Calculated properties

compound & space group & system & method & remark & result \\
\hline
splitting of surface-bound Ti(CH3)Cl3 into surface-bound Ti(CH2)Cl3 and one hydrogen adatom on the silicon/titanium-terminated (131) face of C54 TiSi2 (a-axis shortest, c-axis longest) & - & - & harmonic transition-state theory on RPBE//rev-vdW-DF2 & a lower path, on which other bonds change too, may exist; it probably has a faster way to split & decadic logarithm of the forward rate coefficient in s⁻¹ at 200 °C 0.4; decadic logarithm of the forward rate coefficient in s⁻¹ at 300 °C 2.7; decadic logarithm of the forward rate coefficient in s⁻¹ at 400 °C 4.3; log10 of the reverse reaction rate per site in s⁻¹ at unit coverages and 300 °C 1.4; log₁₀ of the surface reaction probability per collision from the gas phase at 300 °C -3.6 \\
4H-SiC & - & native Si interstitial, 4H polytype, charge +1, spin 1/2, about C1 symmetry, nucleus: C with 4 Si at 1.82 to 1.89 Å, 3.71 Å from the atom with the most spin & r²SCAN on HSE06 geometries & this charge is never the stable one; probably depends on the cell's size; sensitive to the k-mesh & spin density integrated over the atom's Voronoi cell 0.011 electrons \\
a-InGaO (In:Ga = 3:1) & - & O atom (bonded to 3 In; 1.70 Å from the defect) at interstitial H (charge -1; as a hydroxyl; nearest metals In at 2.6 Å, In at 2.6 Å, In at 3.0 Å, In at 3.0 Å and Ga at 3.2 Å) & LAK on r²SCAN geometries & such values missed their lab check; a learned potential made the glass; it may ionize in a larger cell; metals trap two of the electrons, and in HSE06 such forms are almost never as stable as charge +1; includes a lasting rearrangement of the glass & ¹⁷O C_Q 3.15 MHz \\
amorphous Hf2Si2O5N2 & - & reaction Si-N + HCl → Si-Cl + H-N of one molecule with one Si-N bond, at one 1.7 Å bond picked for a low transition state, with the attacked Si bonded to 3 O and 1 N, and the leaving N to 2 Si and 2 Hf at angles of 88°, 121° and 142° to the bond, in the product & r²SCAN+rVV10 & a learned potential made the glass; the attacked bond doesn't fully break & distance of the departing nitrogen atom from the attacked silicon atom 1.81 Å; Si–Cl distance (attacked atom to the molecule's Cl) 2.29 Å; r(Cl_mol···H_transferred) 2.07 Å; N(leaving)–H(transferred) distance 1.05 Å \\
C substituting for Si at the metastable form of the coincidence interface of Si-terminated NiSi2(111) with O-terminated α-quartz SiO2(0001) & - & Γ = 1/0.88 atoms/nm², 7:4 interface supercell, twisted by 19.1°, SiO2 lattice strained 2.4% and 2.4% & PBEsol & the same calculation in r2SCAN missed its lab check; an idealized interface, with no sites tried inside the SiO2; the partner has distorted; the clean interface may be only metastable; a lower, rearranged form isn't counted; may depend strongly on the coverage; the conductor would break within itself first; the fracture surfaces are metastable; the bare oxygen-rich face may have a lower form & change in ideal work of separation per segregant atom, Rice-Wang thermodynamic model, segregant on the NiSi2 fracture surface (negative if embrittling) -0.20 eV \\
HfZrO4 & Pc & Al on Zr's site next to La on Zr's site, polar orthorhombic phase, Hf and Zr in alternate (001) planes, charge -1, spin 1/2, about C1 symmetry, nucleus: O with 1 Al at 1.87 Å, 1 O at 2.09 Å, 1 Hf at 2.12 Å and 1 La at 2.46 Å, 2.09 Å from the atom with the most spin & HSE06 & this charge is never the stable one & principal component of A(¹⁷O) with the smallest absolute value -1.07 MHz; ¹⁷O principal hyperfine coupling constant (middle by magnitude) -1.76 MHz; largest-magnitude principal value of the ¹⁷O hyperfine tensor -219 MHz; core contribution to the ¹⁷O Fermi contact term 61.9 MHz \\
low-cristobalite SiO2(101) (single-silanol coverage: 4.9 nm⁻²) & - & band of the Si-O stretch of OH bonded to Si (mixed with the bend of OH bonded to Si; motion of the slab's own bonds; 7 modes per cell) at the reacting site after the step O-MoOCl3* + NH3 → O-MoOCl2(NH2)* + HCl (earlier: MoOCl4 binds at O-H and loses Cl as HCl), 1.6 nm² surface cell & rev-vdW-DF2 & not checked against measurements; the product may have lower forms & IR intensity per cell with the field normal to the surface 250 km/mol \\
a-InGaO (In:Ga = 1:2) & - & Ga atom (bonded to 5 O at 1.88 to 2.16 Å), quenched structure 5, no defects & LAK on r²SCAN geometries & such values missed their lab check; a learned potential made the glass & nuclear quadrupole coupling constant C_Q of ⁷¹Ga 22.3 MHz \\
monoclinic HfO2 & P21/c & Ca on Hf's site next to S on O's site, charge +2, on the O site with 3 Hf at 2.04 to 2.14 Å, atom: S with 2 O at 1.65 to 1.67 Å, 4 Hf at 2.46 to 3.24 Å and 1 Ca at 2.82 Å, part of the defect & HSE06 ΔSCF on r²SCAN geometries & such values missed their lab check, which had only other elements & S 2p core-level shift with respect to S_O in the 0 charge state 5.25 eV \\
wurtzite-type GaN with strontium substituted on 8.33% and silicon on 8.33% of the cation sites & - & fully relaxed, one Ga40Sr4Si4N48 SQS, uniform switching through the layered hexagonal (P6_3/mmc) structure & r²SCAN+rVV10 & - & mean displacement of the anion sublattice relative to the cation sublattice 1.294 Å; path-averaged effective charge of an anion -2.97 e \\
CaF2 surface with (111) orientation & - & ligand transfer F* + Sn(acac)2 → acac* + SnF(acac), which hands acac to a top Ca atom (originally bonded to 7 F), 1.52 nm² supercell & r²SCAN+rVV10 & not checked against measurements & reactant adsorption energy before reaction (negative means binding) -1.14 eV; energy change of reaction, separated reactants to products after desorption 0.27 eV; reaction energy before product desorption, relative to the separated reactants -1.19 eV; E_des of the gaseous product 1.46 eV \\
the reaction Ni(acac)2* → Ni(acac)* + acac* on Al-terminated NiAl(100) & - & acac: acetylacetonate & harmonic transition-state theory on optB88-vdW//rev-vdW-DF2 & the same calculation in rev-vdW-DF2 missed its lab check on barriers & decadic logarithm of the forward rate coefficient in s⁻¹ at 200 °C 9.4; decadic logarithm of the forward rate coefficient in s⁻¹ at 300 °C 10.0; decadic logarithm of the forward rate coefficient in s⁻¹ at 400 °C 10.4; log10 of the reverse reaction rate per site in s⁻¹ at unit coverages and 300 °C 2.0; log₁₀ of the surface reaction probability per collision from the gas phase at 300 °C 0.0 \\
amorphous oxide with a metal composition of In:Ga:Zn = 1:4:1 & - & O atom (bonded to 3 Ga at 1.84 to 2.00 Å), quenched structure 3, no defects & r²SCAN with semicore states & such values missed their lab check; a learned potential made the glass & ¹⁷O C_Q 5.29 MHz \\
homogeneous gas-phase protolytic reaction between SiH2I2 and (CH3)2NNH2 producing SiHI2NHN(CH3)2 and H2 & - & - & CCSD(T)//ωB97X-D3(BJ) & the same calculation in ωB97M-V missed its lab check on activation energies; its basis overbinds saddles with such heavy atoms, so the barrier is probably too low & ΔH‡(298 K) relative to separated reactants on the singlet surface 140.2 kJ mol⁻¹ \\
elimination of one N(CH3)2 ligand from surface-bound Al(N(CH3)2)2(ethylcyclopentadienyl), leaving Al(N(CH3)2)(ethylcyclopentadienyl)* and N(CH3)2* on the Al/Ru-terminated (110) face of RuAl & - & - & optB88-vdW//rev-vdW-DF2 & this method puts whole depositions too far uphill; an adsorbate's ring lies on the surface, and has nearly left its metal & surface reaction energy ΔE, each adsorbate in its own cell 0.60 eV \\
CrF3(01-12) at its fivefold site & - & reaction Cr* + 3 F* + H(Me2amd)(g) → Cr vacancy + CrF2(Me2amd)(g) + HF(g) (Me2amd = N,N'-dimethylacetamidinate) at a top Cr atom (originally bonded to 5 F), 1.27 nm² cell & RPBE//r²SCAN+rVV10 & r2SCAN+rVV10 missed its lab check on which materials etch; includes a rearrangement of the surface & net reaction energy per atom removed 3.11 eV \\
amorphous In-Ga oxide (In:Ga = 1:5) & - & Ga atom (bonded to 6 O at 1.88 to 2.24 Å), defect-free, quenched sample 8 & r²SCAN with semicore states & such values missed their lab check; a learned potential made the glass & nuclear quadrupole coupling constant C_Q of ⁷¹Ga -24.3 MHz \\
a free-standing (101) film of 5 cation layers cut from tetragonal (P42/nmc) ZrO2 & - & indexed on a 3.6 × 3.6 × 5.2 Å cell, with 4 × (O replaced by 2 F) on each face per 45 Å² cell & r²SCAN+rVV10 & not checked against measurements; it may have no barrier to the lower form; only metastable & surface stress σ_s parallel to the 7.19 Å side of the cell (+ tensile, − compressive) -1.50 N/m; surface stress component perpendicular to the 7.19 Å axis (positive in tension) -0.18 N/m; absolute value of the shear surface stress τ_xy with x parallel to the 7.19 Å lattice vector 0.01 N/m \\
amorphous oxide with a metal composition of In:Ga:Zn = 3:1:2 & - & Ga atom (neighbours O at 1.80, 1.89 and 1.90 Å; H at 1.60 Å; nearest metal Zn at 3.05 Å; 1.6 Å from the defect) at an O vacancy holding one H (charge -1; as H on metal; the missing O was bonded to 3 In and 1 Ga; nearest metals In at 2.0 Å, Ga at 2.1 Å, In at 2.2 Å, In at 2.2 Å and Zn at 3.3 Å) & r²SCAN & such values missed their lab check; a learned potential made the glass; it may ionize in a larger cell; metals trap two of the electrons, and in HSE06 such forms are almost never as stable as charge +1 & nuclear quadrupole coupling constant C_Q of ⁷¹Ga 26.5 MHz; EFG tensor asymmetry 0.71 \\
bulk crystalline GeO2 & P42/mnm & etch reaction GeO2(s) + 4 Hhfac(g) → Ge(hfac)4(g) + 2 H2O(g) & r²SCAN+rVV10 & - & net reaction energy per atom removed 1.16 eV \\
corundum (Al2O3) & - & O vacancy defect paired with a substitutional Ge impurity at the Al site, spin magnetic moments of 0 and 1 μB in charge states +1 and 0, respectively & HISS & such values missed their lab check & photoluminescence linewidth at 0 K for recombination of a conduction-band electron with the defect in charge state +1 0.77 eV; PL band width W(0 K) for hole capture by the 0 state 0.74 eV \\
parallel-oriented AlSe-on-HfSe2 heterobilayer (GaSe-type AlSe), AbC-AbbA & - & sites labeled bottom to top, uppercase for anions and lowercase for cations, strained to the same lattice parameter & optB86b-vdW & not checked against measurements & absolute VBM position (referenced to the vacuum above) -5.567 eV; conduction band edge with respect to the vacuum level above the slab -5.044 eV \\
CH3O coadsorbed with acac on Ru(10-15) (acac preadsorbed at 1.8 nm⁻²) & - & 1.69 nm² cell, acac: acetylacetonate & rev-vdW-DF2 & this method missed its lab check on clean surfaces & formation energy relative to CH4(g), H2O(g) and H2(g) -0.28 eV \\
amorphous InGaZnO4 with 6.9 OH/nm² & - & band of the antisymmetric Ga-O stretch of O bonded to three Ga and Zn (mixed with the Zn-O stretch of O bonded to three Ga and Zn; one mode per cell) at the reacting site before the step O-GaMe2* + H2O → O-GaMe(OH)* + CH4 (earlier: GaMe3 binds at O-H and loses Me as CH4), 1.2 nm² surface cell & r²SCAN+rVV10 & such values missed their lab check in r2SCAN+rVV10; one small patch, and a learned potential made the glass; less sure, as it couples to atoms that were held & harmonic frequency ω 577 cm^-1; harmonic freq. (deuterated, H → D) 553 cm^-1 \\